Calculated properties

crystal  space group  method  longitudinal acoustic velocity (polycrystalline average) [km s⁻¹]  transverse elastic wave velocity in the polycrystal [km s⁻¹]  Debye characteristic temperature from elastic data [K]
cubic V2MoFe  Fm-3m  MACE-MPA-0 (machine-learned potential)  7.027  3.354  474.6
In3GaAsPSb2  Cm  GGA-PBEsol  3.999  2.181  235.7
monoclinic GaAlIn2As2PSb  Pm  PET-OMat-S (machine-learned potential)  4.375  2.466  270.9
cubic Cs2HgPbCl6  Fm-3m  PET-MAD-S 1.6 (machine-learned potential)  3.027  1.463  152.5
cubic Ta3Ag  Pm-3n  PET-OMAD-S (machine-learned potential)  4.086  1.897  245.9
rhombohedral YZr3Co6Al2  R3m  GGA-PBEsol  5.774  2.987  410.6
orthorhombic Sr2Au3Si  Pmm2  GGA-PBEsol  3.286  1.733  200.4
cubic TiMo2Pt  F-43m  MACE-MPA-0 (machine-learned potential)  4.952  1.793  242.6